First-principles data

With r2SCAN, we obtain for ThFe2Si2 in I4/mmm a net spin moment of 0.0 Bohr magnetons per atom.
With r2SCAN, we obtain for MgMnCu₄ in F-43m a net spin moment of 0.7 Bohr magnetons per atom.